First-principles data

When monoclinic Ag₂InSn₄ in C2/m is calculated with HSE06 hybrid DFT, the formation energy is 0.1 eV per atom.